Calculated properties

the aqueous oxidation of the Si-Sn bond of SiH3-SnH3 (a cluster model of SiGeSn) by HO2⁻ (3 further explicit waters, etchant at 1 mol/L, multistep oxidation) was studied in r2SCAN-D4/SMD//B3LYP-D4 (remark: this method missed its lab check), where its Gibbs energy of the reactant complex relative to the separated reactants (25 °C) equals 18.2 kJ/mol, its Gibbs energy of the first transition state relative to the separated reactants (Si-O forms, 25 °C) equals 30.7 kJ/mol, its Gibbs energy of the intermediate relative to the separated reactants (adduct, 25 °C) equals 14.5 kJ/mol, its Gibbs energy of the second transition state relative to the separated reactants (Sn-O forms, Si-Sn breaks, O-O breaks and H transfer, 25 °C) equals 11.3 kJ/mol and its Gibbs energy of the product complex relative to the separated reactants (25 °C) equals -405.4 kJ/mol.

Within PBE0-D3(BJ)/SMD//B3LYP-D4, the aqueous cleavage of the Zn-O bond of Zn(OH)(H2O)2-OSn(OH)3 (a cluster model of an oxide of In, Ga, Zn or Sn, such as IGZO or ITO) by water (+3 explicit H2O, pure H2O, hydrolysis) (remark: this method missed its lab check; includes the metal's uptake of water; the metal may hold too few waters; forms with a further bridge, which can be much lower, were left out) is found to have a Gibbs energy of the reactant complex relative to the separated reactants (25 °C) of -71.6 kJ/mol, a Gibbs energy of the transition state relative to the separated reactants (Zn-O breaks, 25 °C) of -42.1 kJ/mol and a Gibbs energy of the product complex relative to the separated reactants (25 °C) of -62.8 kJ/mol.

Within PBE0-D3(BJ)/SMD//B3LYP-D4, the reaction of aqueous OH⁻ with SiH(SiH$_{3}$)$_{2}$-Cl (a cluster model of Si after halogen etching) that breaks the Si-Cl bond (3 extra explicit H2O, [etchant] = 1 M, direct route, no adduct) (remark: this method missed its lab check) is found to have a Gibbs energy of the reactant complex relative to the separated reactants (25 °C) of 40.2 kJ/mol and a Gibbs energy of the product complex relative to the separated reactants (25 °C) of -73.7 kJ/mol.

Within LC-ωPBE-D3(BJ)/SMD//B3LYP-D4, acetic acid-induced Ta–O scission in TaO(OH)$_{2}$-OTaO(OH)$_{2}$ (a cluster mimicking Ta$_{2}$O$_{5}$) in aqueous medium (explicit solvation by 3 further H2O, 1 mol dm⁻³ etchant, mechanism in which the metal first coordinates the new ligand) (remark: this method missed its lab check; includes the metal's uptake of water; the metal may hold too few waters; forms with a further bridge, which can be much lower, were left out) is found to have a Gibbs energy of the reactant complex relative to the separated reactants (25 °C) of -64.9 kJ/mol, a Gibbs energy of the first transition state relative to the separated reactants (Ta-O forms, 25 °C) of -60.4 kJ/mol, a Gibbs energy of the first intermediate relative to the separated reactants (with the bond whole and a new group other than water on the metal, 25 °C) of -107.8 kJ/mol, a Gibbs energy of the second transition state relative to the separated reactants (H transfer, 25 °C) of -94.7 kJ/mol, a Gibbs energy of the second intermediate relative to the separated reactants (with the bond whole and a new group other than water on the metal, 25 °C) of -94.6 kJ/mol and a Gibbs energy of the third transition state relative to the separated reactants (Ta-O breaks, 25 °C) of -28.6 kJ/mol.

the aqueous Si(SiH$_{3}$)$_{3}$-H + OH⁻ reaction (Si-H cleavage, Si cluster model) (associative pathway, 3 additional explicit waters, etchant concentration 1 mol/L) was studied in ωB97M-V/C-PCM//B3LYP-D4 (remark: this method missed its lab check), where its Gibbs energy of the reactant complex relative to the separated reactants (25 °C) equals 41.8 kJ/mol, its Gibbs energy of the first transition state relative to the separated reactants (Si-O forms, 25 °C) equals 44.5 kJ/mol, its Gibbs energy of the intermediate relative to the separated reactants (adduct, 25 °C) equals 28.3 kJ/mol, its Gibbs energy of the second transition state relative to the separated reactants (Si-H breaks and H transfer, 25 °C) equals 76.8 kJ/mol and its Gibbs energy of the product complex relative to the separated reactants (25 °C) equals -53.6 kJ/mol.

Within ωB97M-V/C-PCM//B3LYP-D4, the Ge wet-etch step modeled by Ge-Ge cleavage of the Ge(GeH$_{3}$)(OH)$_{2}$-GeH$_{3}$ cluster with HCl in water (3 additional explicit water molecules, 1 M preassociated etchant, direct pathway without adduct formation) (remark: this method missed its lab check) is found to have a Gibbs energy of the reactant complex relative to the separated reactants (25 °C) of 1.8 kJ/mol, a Gibbs energy of the first transition state relative to the separated reactants (Ge-Cl forms and Ge-Ge breaks, 25 °C) of 126.6 kJ/mol, a Gibbs energy of the intermediate relative to the separated reactants (with the bond broken and a new group on the center, 25 °C) of 125.9 kJ/mol and a Gibbs energy of the product complex relative to the separated reactants (25 °C) of -14.5 kJ/mol.

the aqueous cleavage of the Si-H bond of Si(BH3⁻)(SiH3)(OH)-H (a cluster model of silicon with boron) by water (pure water, 3 explicit water molecules added, direct reaction, no adduct formed) was studied in LC-ωPBE-D3(BJ)/SMD//B3LYP-D4 (remark: this method missed its lab check), where its Gibbs energy of the reactant complex relative to the separated reactants (25 °C) equals 18.6 kJ/mol, its Gibbs energy of the transition state relative to the separated reactants (Si-O forms, Si-H breaks and 3 H transfers, 25 °C) equals 148.3 kJ/mol and its Gibbs energy of the product complex relative to the separated reactants (25 °C) equals -59.5 kJ/mol.

Within r2SCAN-D4/SMD//B3LYP-D4, the aqueous cleavage of the Si-O bond of Si(OSi(OH)3)2(OH)-OSi(OH)3 (a cluster model of SiO2) by HF2⁻ (3 further explicit waters, etchant at 1 mol/L, associative path) (remark: this method missed its lab check) is found to have a Gibbs energy of the reactant complex relative to the separated reactants (25 °C) of -21.1 kJ/mol, a Gibbs energy of the first transition state relative to the separated reactants (Si-F forms and H transfer, 25 °C) of 30.0 kJ/mol, a Gibbs energy of the intermediate relative to the separated reactants (adduct, 25 °C) of 16.9 kJ/mol, a Gibbs energy of the second transition state relative to the separated reactants (Si-O breaks and H transfer, 25 °C) of 20.6 kJ/mol and a Gibbs energy of the product complex relative to the separated reactants (25 °C) of -12.8 kJ/mol.

the cleavage of the Si–Ge bond by HF in water for the SiH(GeH$_{3}$)(OH)-GeH$_{3}$ cluster model of SiGe (associative pathway, 3 additional explicit waters, etchant concentration 1 mol/L) was studied in PBE0-D3(BJ)/SMD//B3LYP-D4 (remark: this method missed its lab check), where its Gibbs energy of the reactant complex relative to the separated reactants (25 °C) equals 12.1 kJ/mol, its Gibbs energy of the first transition state relative to the separated reactants (Si-F forms and 2 H transfers, 25 °C) equals 58.0 kJ/mol, its Gibbs energy of the first intermediate relative to the separated reactants (adduct, 25 °C) equals 53.1 kJ/mol, its Gibbs energy of the second transition state relative to the separated reactants (Si-Ge breaks, 25 °C) equals 70.9 kJ/mol, its Gibbs energy of the second intermediate relative to the separated reactants (with the bond broken and a new group on the center, 25 °C) equals 58.0 kJ/mol and its Gibbs energy of the product complex relative to the separated reactants (25 °C) equals -63.1 kJ/mol.

the aqueous cleavage of the B-N bond of B(OH)2-NHBH2 (a cluster model of boron nitride) by water (neat H₂O, associative path, 3 added explicit H₂O) was studied in ωB97M-V/SMD//B3LYP-D4 (remark: this method missed its lab check), where its Gibbs energy of the reactant complex relative to the separated reactants (25 °C) equals 17.3 kJ/mol, its Gibbs energy of the first transition state relative to the separated reactants (B-O forms, 25 °C) equals 49.9 kJ/mol, its Gibbs energy of the intermediate relative to the separated reactants (adduct, 25 °C) equals 41.9 kJ/mol, its Gibbs energy of the second transition state relative to the separated reactants (B-N breaks and 4 H transfers, 25 °C) equals 106.2 kJ/mol and its Gibbs energy of the product complex relative to the separated reactants (25 °C) equals -17.4 kJ/mol.

Ge–Si bond oxidation in GeH(GeH$_{3}$)(SiH$_{3}$)-SiH$_{3}$ (SiGe cluster model) by aqueous H$_{2}$O$_{2}$ (stepwise oxidation mechanism, 3 additional explicit waters, etchant concentration 1 mol/L) was studied in r2SCAN-D4/SMD//B3LYP-D4 (remark: this method missed its lab check), where its Gibbs energy of the reactant complex relative to the separated reactants (25 °C) equals 29.0 kJ/mol, its Gibbs energy of the intermediate relative to the separated reactants (with the bond broken and nothing in its place, 25 °C) equals 89.3 kJ/mol, its Gibbs energy of the second transition state relative to the separated reactants (Ge-O forms and O-O breaks, 25 °C) equals 95.2 kJ/mol and its Gibbs energy of the product complex relative to the separated reactants (25 °C) equals -380.7 kJ/mol.

Within r2SCAN-D4/SMD//B3LYP-D4, the aqueous cleavage of the Hf-O bond of HfF3-OSi(OH)3 (a cluster model of a silicate of Hf) by H2O2 (keeping its O-O bond) (3 further explicit waters, etchant at 1 mol/L, a path on which the metal first binds the new group) (remark: this method missed its lab check; includes the metal's uptake of water; the metal may hold too few waters; forms with a further bridge, which can be much lower, were left out) is found to have a Gibbs energy of the reactant complex relative to the separated reactants (25 °C) of -80.5 kJ/mol, a Gibbs energy of the first transition state relative to the separated reactants (Hf-O forms, 25 °C) of -56.0 kJ/mol, a Gibbs energy of the first intermediate relative to the separated reactants (with the bond whole and a new group other than water on the metal, 25 °C) of -74.2 kJ/mol, a Gibbs energy of the second transition state relative to the separated reactants (2 H transfers, 25 °C) of -40.9 kJ/mol, a Gibbs energy of the second intermediate relative to the separated reactants (with the bond whole and a new group other than water on the metal, 25 °C) of -71.2 kJ/mol and a Gibbs energy of the third transition state relative to the separated reactants (Hf-O breaks, 25 °C) of -31.5 kJ/mol.